With DFT-r2SCAN, we obtain for NiPdGe2 (space group Pmn21) a mean Bader charge (Ni) of -0.07 e, a mean Bader charge (Pd) of -0.45 e and a mean Bader charge (Ge) of 0.26 e.
Calculations on Ca2RuNbO6 (space group P21/m, #11) with DFT-r2SCAN yield a mean Bader charge (Ca) of 1.60 e, a mean Bader charge (Ru) of 1.57 e, a mean Bader charge (Nb) of 2.78 e and a mean Bader charge (O) of -1.26 e.